Computed values

(100) Pd5Cu2Sb surface (I4/mmm), 10.1 Å thick film / HSE06 hybrid DFT (remark: doubtful: it includes the strain energy of another functional's geometry) / γ_surf: 1.3 J m-2
(0001) In2Te surface (P-3m1), 5.5 Å thick film / WC (remark: doubtful: it includes the strain energy of another functional's geometry) / γ_surf: 0.4 J m-2
(001) α-cristobalite silicon(IV) oxide surface, 10.6 Å thick film / BKS (force field) / γ_surf: 3.1 J m-2; vs lab value: SiO2 (amorphous): mean surface energy 0.26 J/m² (296 K, total surface energy, anhydrous, heat of solution)
RbLi2InCl6 (R-3), (11-20) surface, 6.4 Å film / HSEsol+SOC (remark: doubtful: it includes the strain energy of another functional's geometry) / γ_surf: 0.2 J m-2
(100) Sn5Se5S surface (C2/m), 6.1 Å thick film / r²SCAN+SOC (remark: doubtful: it includes the strain energy of another functional's geometry) / γ_surf: 0.6 J m-2
Rb2LiTiCl6 (P-3m1), (10-10) surface, 12.1 Å film / DFT (PBEsol) / γ_surf: 0.1 J m-2
(001) LaO3 surface (Cmcm), 4.2 Å thick film / DFT (PBEsol) / γ_surf: 0.5 J m-2
(001) TaNb2Ge6 surface (C222), 6.7 Å thick film / r²SCAN+D3(BJ) (remark: doubtful: it includes the strain energy of another functional's geometry) / γ_surf: 2.2 J m-2